Calculated properties

Compound  Symmetry  Case  Theory  Remark  Result
Cu3Ru  Cmmm  -  r2SCAN  -  DOS within ~0.2 eV of E_F 0.337 states/eV per atom; unscreened plasma energy averaged over polarisation directions 5.639 eV; orientationally averaged ρλ figure of merit 11.42 10⁻¹⁶ Ω m²
As2Si2TaTi  P4mm  in the TaVSi2As2 lattice  r²SCAN+SOC  -  DOS within ~0.2 eV of E_F 0.248 states/eV per atom
Ag2NbTa2W  Cmmm  -  HSE06  -  DOS within ~0.2 eV of E_F 0.503 states/eV per atom
AuNi2Zn  I-4m2  -  HSEsol  -  DOS within ~0.2 eV of E_F 0.435 states/eV per atom; mean Fermi speed 5.634 10⁵ m/s
BaInMgSr  F-43m  -  HSE06  -  DOS within ~0.2 eV of E_F 0.709 states/eV per atom; mean Fermi speed 4.807 10⁵ m/s
tin monoarsenide (SnAs)  P63/mmc  -  PBEsol  -  DOS within ~0.2 eV of E_F 0.275 states/eV per atom; modulus of rigidity (Hill average) 41.24 GPa; Hill-averaged Young's modulus 103.4 GPa; stiffness matrix element C11 107.1 GPa; stiffness matrix element C12 44.98 GPa; stiffness matrix element C13 41.69 GPa
C2Nb3  R-3c  -  r2SCAN  -  DOS within ~0.2 eV of E_F 0.506 states/eV per atom
CoPt2Si6  P-3m1  -  HSE06  -  DOS within ~0.2 eV of E_F 0.140 states/eV per atom
Ag3Cd2Sr  P6/mmm  -  HSEsol  -  DOS within ~0.2 eV of E_F 0.287 states/eV per atom
copper germanium sulphide (Cu2GeS3)  Imm2  +1.2% uniaxial deformation along [001]  SOGGA  -  DOS within ~0.2 eV of E_F 0.080 states/eV per atom; strain energy E_s 0.406 meV atom⁻¹; axial stress under uniaxial loading (tensile positive) 0.670 GPa
Zr2ZnIn  I4/mmm  -  r2SCAN  -  DOS within ~0.2 eV of E_F 0.714 states/eV per atom; mean Fermi speed 4.200 10⁵ m/s; unscreened plasma energy averaged over polarisation directions 4.192 eV; ω_p (basal plane) 4.662 eV; free-carrier plasma energy in the c direction 3.040 eV; orientationally averaged ρλ figure of merit 12.89 10⁻¹⁶ Ω m²
AgAuTe2  P3m1  -  revTPSS  -  DOS within ~0.2 eV of E_F 0.673 states/eV per atom; mean Fermi speed 5.641 10⁵ m/s
AlCu4W  Cmmm  -  optB88-vdW  -  DOS within ~0.2 eV of E_F 0.488 states/eV per atom
C4HfNb2Ta  Cmmm  -  LDA  -  DOS within ~0.2 eV of E_F 0.339 states/eV per atom
AuBaSnZn2  I4mm  -  vdW-DF-C09  -  DOS within ~0.2 eV of E_F 0.376 states/eV per atom
La2Rh3Al  R-3m  -  AM05  -  DOS within ~0.2 eV of E_F 0.393 states/eV per atom
Ga3Ru2Y  P6/mmm  -  PBEsol  -  DOS within ~0.2 eV of E_F 1.044 states/eV per atom; modulus of rigidity (Hill average) 58.53 GPa; Hill-averaged Young's modulus 154.7 GPa; stiffness matrix element C11 190.4 GPa; stiffness matrix element C12 95.68 GPa; stiffness matrix element C13 118.1 GPa
Ca2AuZn6  P-3m1  -  r2SCAN  doubtful  DOS within ~0.2 eV of E_F 0.420 states/eV per atom
Ga2K2S3Te  P3m1  at 1 gigapascals  rVV10  -  DOS within ~0.2 eV of E_F 0.552 states/eV per atom
EuIn2Mg6  P4/mmm  -  PBEsol+SOC  doubtful  DOS within ~0.2 eV of E_F 0.744 states/eV per atom
Ca2CoLa4Ni3  Cm  (001) biaxial strain, ε = -2%  PBEsol  -  DOS within ~0.2 eV of E_F 0.837 states/eV per atom; strain energy E_s 5.500 meV atom⁻¹; mean in-plane stress σ_∥ (positive = tensile) -1.787 GPa
VCo3Al2  P4/mmm  +1.2% uniaxial strain along [001]  LDA  -  DOS within ~0.2 eV of E_F 1.205 states/eV per atom; spin polarization P close to the Fermi level 3.60 %; maximum local spin moment 0.234 μ_B
CMg2Pt6  Fm-3m  in the Mg2Rh6C lattice  LDA  -  DOS within ~0.2 eV of E_F 0.131 states/eV per atom
GeNi2Y  R-3m  -  WC  -  DOS within ~0.2 eV of E_F 0.631 states/eV per atom; mean Fermi speed 5.025 10⁵ m/s
C3MoZr2  P3m1  -  r2SCAN  -  DOS within ~0.2 eV of E_F 0.605 states/eV per atom
CoMoPbRh5  Pmmm  -  r2SCAN  -  DOS within ~0.2 eV of E_F 0.720 states/eV per atom
L12-ordered CoPt3  -  +3.6% shear, axes [110] and [001]  r2SCAN  doubtful  DOS within ~0.2 eV of E_F 0.791 states/eV per atom; mean Fermi speed 4.155 10⁵ m/s; spin polarization P close to the Fermi level -14.14 %
HfMoS3Te  P3m1  at 2 gigapascals  rVV10  -  DOS within ~0.2 eV of E_F 0.668 states/eV per atom
platinum monoboride (PtB)  Cmcm  in the NiB lattice  r²SCAN+rVV10  -  DOS within ~0.2 eV of E_F 0.162 states/eV per atom; mean Fermi speed 9.394 10⁵ m/s
AgBTi  Cmcm  (100) biaxial strain, ε = -1.2%  r2SCAN  -  DOS within ~0.2 eV of E_F 0.371 states/eV per atom; mean in-plane stress σ_∥ (positive = tensile) -3.328 GPa
GePb  Pmma  -  HSE06  -  DOS within ~0.2 eV of E_F 0.216 states/eV per atom; mean Fermi speed 8.501 10⁵ m/s
Co4FeMn  P3m1  -  LAK  -  DOS within ~0.2 eV of E_F 0.899 states/eV per atom; spin polarization P close to the Fermi level -72.10 %; maximum local spin moment 3.524 μ_B